Simulation summary

At the transition-state theory on r²SCAN+rVV10 level, (tert-butyl)(dimethylamino)dimethylsilane adsorbed on amorphous Al2O3 with 7.2 OH per nm² (1.11 nm² cell) (remark: not checked against measurements; one patch of a glass that a learned potential made; the slab has a lower form) shows an Arrhenius E_des for intact molecular desorption at 250 °C of 0.98 eV, a log10 of the attempt frequency for molecular desorption in s⁻¹ at 250 °C of 19.1, a log10 of the rate constant for non-dissociative desorption in s⁻¹ at 150 °C of 7.4, a log10 of the rate constant for non-dissociative desorption in s⁻¹ at 250 °C of 9.6, a log10 of the rate constant for non-dissociative desorption in s⁻¹ at 350 °C of 11.1 and a log10 of the rate constant for non-dissociative desorption in s⁻¹ at 450 °C of 12.2.
At the r²SCAN on r²SCAN+rVV10 geometries level, the reaction Si-F + H2O → Si-OH + HF of one molecule with one Si-F bond in fluorine-doped silicate glass (SiOF) with 7 at% F (Si36F8O68 supercell) (one site selected for low TS energy, d(Si–F) = 1.58 Å, attacked Si with 1 F and 3 O neighbors, leaving F with 1 Si) (remark: the same calculation in r2SCAN+rVV10 missed its lab check on reaction energies; the glass is a bond-switching model) shows an E(reacted glass) + E(gas-phase by-product) − E(pristine glass) − E(gas-phase reactant) of 0.34 eV.
According to PBE0-D3(BJ) on r²SCAN+rVV10 geometries, the reaction Al-N + H2 → Al-H + H-N of one molecule with one Al-N bond in AlN in the amorphous state (at one 2.06 Å bond picked as typical, with the attacked Al bonded to 4 N, and the leaving N to 5 Al at angles of 90°, 96°, 110° and 154° to the bond) (remark: a learned potential made the glass) has a calculated zone-centre energy gap of the cell prior to the molecule's arrival of 4.14 eV.
At the r2SCAN level, interstitial H at the coincidence interface of Si-terminated CoSi2(111) with β-Si3N4(0001) (area per solute 0.49 nm², supercell with 4:1 surface cells, rotation angle 0°, in-plane strains in Si3N4 of -1.2% and -1.2%) (remark: this method missed its lab check; an idealized interface, with no sites tried inside the Si3N4; may not be fully relaxed; the fracture surfaces are metastable; includes a transfer of charge that parted faces wouldn't have) shows a change in Griffith work of interfacial separation per solute atom (Rice-Wang, negative if embrittling), solute on the Si3N4 fracture surface of -0.40 eV and a solute-induced change in the work of separation per unit area, with the solute left on the Si3N4 fracture surface of -0.13 J/m².
At the r²SCAN + Boltzmann transport level, YRh2Si2 in I4/mmm (remark: this method missed its lab check) shows an a-axis phonon-limited resistivity at 373 K of 32.9 uOhm cm, a phonon-limited electrical resistivity along c at 373 K of 15.4 uOhm cm and an orientationally averaged phonon-limited resistivity at 373 K of 23.8 uOhm cm.
At the LAK on r²SCAN geometries level, an O atom (bonded to 2 In, 1 Ga and 1 Zn; to 1 In, 1 Ga and 1 Zn without the defect; 3.44 Å from the defect) at interstitial H (charge -1; as a hydroxyl; nearest metals Ga at 2.4 Å, Zn at 2.5 Å, In at 3.1 Å, Ga at 3.4 Å and Zn at 3.7 Å) in amorphous In-Ga-Zn oxide (In:Ga:Zn = 1:3:2) (remark: such values missed their lab check; a learned potential made the glass; it may ionize in a larger cell; metals trap two of the electrons, and in HSE06 such forms are almost never as stable as charge +1) shows an electric quadrupole coupling constant C_Q of the O-17 nucleus of -1.78 MHz.
At the rev-vdW-DF2 level, the F_Mo defect 4.1 Å beneath the Si-terminated (110) surface of Mo3Si (remark: this method missed its lab check on pure metals) shows a substitution energy of F for Mo (F referenced to gas-phase HF minus ½ H2, Mo to solid Mo) of 3.23 eV.
At the RPBE on r²SCAN geometries level, N interstitial at the (0001) I2 stacking fault in Ti in P6_3/mmc (remark: not checked against measurements) shows an E_seg at the most favorable fault site, negative for attraction to the fault of -0.085 eV.
At the r2SCAN level, copper on the silicon site (CuSi) in 4H-SiC (4H polytype, neutral defect on the hexagonal Si site with 3 unpaired electrons) shows a Cu displacement from the ideal lattice site of 0.01 angstrom.
According to r²SCAN+rVV10, H2O adsorbed on a full inhibitor layer of acetic acid (bound by AcOH + OH* → C2H3O2* + H2O; 4.1 per nm²) on a-TiO2 (4.1 OH/nm²) (A = 1.46 nm² per cell) (remark: includes a rearrangement of the surface; one patch of a glass that a learned potential made) has a d_min(O_molecule–Ti_surface) of 2.22 angstrom, a d_min(H_molecule–O_surface) of 1.39 angstrom, a maximum O-H bond strain in the molecule on adsorption of 13 % and a Bader charge of the adsorbate of 0.01 e.
According to harmonic transition-state theory on rev-vdW-DF2, the elementary step CH2C(C)C* + * → CHC(C)C* + H* on Ru(10-15) (remark: this method missed its lab check on barriers) has a log₁₀ of the forward rate constant kf (s⁻¹) at 200 °C of 3.4, a log₁₀ of the forward rate constant kf (s⁻¹) at 300 °C of 5.1, a log₁₀ of the forward rate constant kf (s⁻¹) at 400 °C of 6.3 and a log10 kb (s⁻¹ per site, unit coverages) at 300 °C of 9.0.
According to transition-state theory on ωB97M-V//r²SCAN+rVV10, Mo(CO)6 adsorbed on a full inhibitor layer of 2,2,6,6-tetramethyl-3,5-heptanedione (enol) (bound by Hthd + OH* → C11H19O2* + H2O; 1.4 per nm²) on a-SiO2 (4.1 OH/nm²) (A = 1.45 nm² per cell) (remark: not checked against measurements; one patch of a glass that a learned potential made; the reference layer relaxed to a lower form; the slab has a lower form; with estimated vibrations) has an Arrhenius E_des for intact molecular desorption at 250 °C of 0.53 eV, a log10 of the rate constant for non-dissociative desorption in s⁻¹ at 150 °C of 10.0, a log10 of the rate constant for non-dissociative desorption in s⁻¹ at 250 °C of 11.3 and a log10 of the rate constant for non-dissociative desorption in s⁻¹ at 350 °C of 12.1.
At the scalar-relativistic r²SCAN level, an isolated pair of neutral K and Pd atoms (lowest electronic state found, classical scattering by the repulsive part of the potential, by centre-of-mass energy) (remark: not checked against measurements) shows a transport cross-section σtr at E = 100 eV of 3.89 Å², a transport cross-section σtr at E = 300 eV of 2.42 Å², a transport cross-section σtr at E = 1000 eV of 1.33 Å² and a transport cross-section σtr at E = 3000 eV of 0.657 Å².
According to DD-r²SCAN + one-dimensional multiphonon theory with HSE06 coupling, a vacancy–gallium defect pair (VO–GaZn) in InGaZnO4 in P2/m (cation-ordered structure, O site coordinated by 2 Ga + 2 Zn, average distance 1.99 Å, total magnetic moment 1 μB for q = +2 and 0 μB for q = +1, metastable configuration for q = +2) (remark: one charge is never the lowest (negative U); the pair isn't bound at some charges; near or past the s-wave limit, so it only shows fast capture; such values missed their lab check badly, and real capture can be far faster) has an electron capture cross section by direct multiphonon emission at 300 K for the defect in charge state +2 of 3.7e-13 cm².
According to harmonic transition-state theory on r²SCAN+rVV10//rev-vdW-DF2, the reaction WH2Cp2* → WHCp2* + H* on W(110) (remark: the same calculation in rev-vdW-DF2 missed its lab check on barriers; the barrier may be far too high, as the path may not begin at the reactant's lowest pose; it probably has a faster way to split) has a log₁₀ of the forward rate constant kf (s⁻¹) at 200 °C of 9.7, a log₁₀ of the forward rate constant kf (s⁻¹) at 300 °C of 10.4, a log₁₀ of the forward rate constant kf (s⁻¹) at 400 °C of 10.9, a log10 kb (s⁻¹ per site, unit coverages) at 300 °C of 7.1 and a log₁₀ of the surface reaction probability per collision from the gas phase at 300 °C of 0.0.
According to ωB97M-V without VV10//ωB97X-D3(BJ), gaseous MoCl2(NMe2) (name: dichloro(dimethylamido)molybdenum) (remark: not checked against measurements) has a mean static electronic polarisability of 15.9 Å^3.
According to r²SCAN on HSE06 geometries, Fe on Ga's site next to a vacancy of Ga in wurtzite GaN in P63mc (charge -2, spin 3, about C1 symmetry, nucleus: Ga with 4 N at 1.93 to 1.95 Å, 3.21 Å from the atom with the most spin) (remark: the isotropic part lacks core polarization; in a test radical the isotropic part was over 25% off the all-electron value) has an A_iso(⁶⁹Ga) of 7.01 MHz and a Ga-69 dipolar hyperfine constant A_dip (A∥ = A_iso + 2A_dip) of 0.66 MHz.
At the rev-vdW-DF2 level, adsorbed atomic F on Si-terminated CoSi2(111) shows a shortest adsorbate-to-substrate F–Si bond distance of 1.63 angstrom.
At the PBE0-D3(BJ)//ωB97X-D3(BJ) level, gaseous SiH2(OH) (name: dihydrido(hydroxo)silicon) (remark: not checked against measurements) shows a vertical ionization energy of 8.42 eV, an adiabatic IP of 7.41 eV, an EA (vertical) of 0.44 eV, an electron affinity (adiabatic) of 1.07 eV and a negative-ion vertical detachment energy of 1.76 eV.
According to ωB97M-V//r²SCAN+rVV10 with a CCSD(T) cluster correction, the reaction GeH4(g) + Cl* → GeH3* + HCl(g) (exchange with a surface group; the two bonds swap partners) at a surface Si atom on Cl-passivated Si(001)-(2×1) (A = 2.36 nm² per surface cell) (remark: not checked against measurements) has an Ea from the adsorbed state of 1.99 eV, an apparent barrier referenced to separated reactants of 1.83 eV and an Ea,rev (from adsorbed products) of 1.33 eV.
At the r²SCAN with semicore states level, an O atom (bonded to 3 In at 2.03 to 2.15 Å) in In2O3 in the amorphous state (quenched, defect-free, sample ID 3) (remark: such values missed their lab check; a learned potential made the glass) shows an electric quadrupole coupling constant C_Q of the O-17 nucleus of 3.62 MHz.
At the r2SCAN level, Si:Bi (Fd-3m, 3.12 at.% substitutional, N_Bi = 1.5×10²¹ cm⁻³) (host at its undoped r2SCAN lattice constants, with an ordered array of neutral impurities) (remark: not checked against measurements) shows a calculated change in Eg due only to the lattice strain from the dopants of 0.036 eV.
At the harmonic transition-state theory on r²SCAN+rVV10//rev-vdW-DF2 level, Al(C2H5)Br(a) → Al(C2H5)(a) + Br(a) on Al3Sc(111)-Al/Sc (remark: the same calculation in rev-vdW-DF2 missed its lab check on barriers) shows a log₁₀ of the forward rate constant kf (s⁻¹) at 200 °C of 11.6, a log₁₀ of the forward rate constant kf (s⁻¹) at 300 °C of 11.8, a log₁₀ of the forward rate constant kf (s⁻¹) at 400 °C of 11.9 and a log10 kb (s⁻¹ per site, unit coverages) at 300 °C of 10.8.
At the B2GP-PLYP-D3(BJ)//ωB97X-D3(BJ) level, the reaction SO(OH)(g) + e⁻ → SO(g) + OH⁻(g) (remark: not checked against measurements) shows a thermochemical threshold Eth(0 K) of 1.04 eV.
At the G₀W₀@r²SCAN + r²SCAN relaxation energies level, a copper interstitial defect (Cu_i) in YAG (Y3Al5O12) (remark: a lower state may be missing; less sure for a partly filled d or f shell; the host's gap may be too narrow; not converged with the cell's size; not checked against measurements) shows a (+/2+) double donor level above the valence band of 2.39 eV.
According to rev-vdW-DF2, Ir(CH2CHCH)(CO)3 adsorbed on Al/Ir-terminated IrAl(110) has a Bader net charge Q_ads of -1.31 e, a work function change upon adsorption at one adsorbate per 1.79 nm² of 0.26 eV and a highest harmonic wavenumber of the adsorbate of 3015 cm⁻¹.
At the r²SCAN + Landauer transport level, the Σ3 [1-10] (11-1)/(-1-15) asymmetric tilt boundary in fcc gold (remark: this method missed its lab check; a lower structure may exist) shows a resistance-area product of 0.236 fΩ m², an electron reflection coefficient R (mean), (11-1) side incidence of 15.3 %, an electron reflection coefficient R (mean), (-1-15) side incidence of 18.5 % and a G/A (Landauer) of 0.7161 ×10¹⁵ S/m².
According to ωB97M-V/SMD//B3LYP-D4, the fifth intermediate in the aqueous cleavage of the Si-N bond of Si(NH2)F2-NHSiH3 (a cluster model of silicon nitride) by F⁻ (3 further explicit waters, etchant at 1 mol/L, associative path; at this point: adduct) has a WBI(Si–N_leaving) of 0.46, an IAO atomic charge at the Si centre of 1.91 e, a q_IAO(leaving N) of -0.97 e and a WBI of the newly formed Si–O bond of 0.59.
At the r²SCAN+rVV10 level, CF2 adsorbed on Ir(111), with a quarter layer of O in fcc hollows (2×2) (coverage 0.98 per nm², intact) (remark: at best metastable, as a reacted form is lower in r2SCAN+rVV10) shows a sum of the net atomic Bader charges over the adsorbate of -0.03 e and a change in work function on adsorption (ΔΦ) of -0.21 eV.
At the ωB97M-V//ωB97X-D3(BJ) level, the gas-phase dissociation ZrCpF2 → ZrCpF + F (remark: not checked against measurements) shows a bond dissociation energy at 0 K of 6.75 eV.
According to harmonic transition-state theory on optB88-vdW//rev-vdW-DF2, the dissociation of adsorbed CH3NC(CH3)N into adsorbed CH3CNCH3 and adsorbed N on the Ru/Si-terminated (110) surface of CsCl-type RuSi (remark: the same calculation in rev-vdW-DF2 missed its lab check on barriers) has a log₁₀ of the forward rate constant kf (s⁻¹) at 200 °C of 7.7, a log₁₀ of the forward rate constant kf (s⁻¹) at 300 °C of 8.5, a log₁₀ of the forward rate constant kf (s⁻¹) at 400 °C of 9.0 and a log10 kb (s⁻¹ per site, unit coverages) at 300 °C of 9.4.
At the RPBE//rev-vdW-DF2 level, the acac-release step SiH2OC(CH3)(CHC(CH3)(O))* ⟶ acac* + SiH2* at the Mo(111) surface (acac: acetylacetonate) (remark: the barrier may be too low, as DFT didn't follow the whole path) shows a barrier height from the adsorbed reactant to the transition state of 0.29 eV.